1. BaRaPb2F8 (P4/mmm): PET-MAD-S 1.6 (machine-learned potential) Voigt–Reuss–Hill shear modulus 23.31 GPa, Hill-averaged Young's modulus 62.49 GPa, Γ-point frequency of the computational cell's topmost phonon branch 315.1 cm^-1, enthalpy of mixing ΔH_mix from the Pm-3m end members BaRa3F8 and BaPb3F8 -8.574 meV atom⁻¹, Hill-averaged Poisson ratio 0.341, polycrystalline longitudinal sound velocity 3.778 km s⁻¹
2. HgZnSn2Sb4 (I-4): LDA calculated band gap 0.00 eV
3. La3Zn2Al (P4/mmm): HSE06 volume 27.2 Å^3/atom
4. Sc2Al3AgSe8 (Imm2): rev-vdW-DF2 volume 23.7 Å^3/atom
5. TiPtAl (P63/mmc), +2.4% uniaxial strain along [11-20], other dimensions held: r²SCAN mean nearest-neighbour (NN) spacing 2.609 Å, shortest Al nearest-neighbour distance 2.553 Å, longest Al–neighbour distance in the first coordination sphere 2.925 Å
6. ScNbS4 (P2/c): sX-LDA calculated band gap 0.81 eV
7. ReIr5 (Cmmm), -1.5% biaxial strain in the (001) plane: PET-OMAD-S (machine-learned potential) volume 13.9 Å^3/atom
8. TlInBi2O8 (C2/m): SevenNet-0 (machine-learned potential) heat of formation -0.78 eV atom⁻¹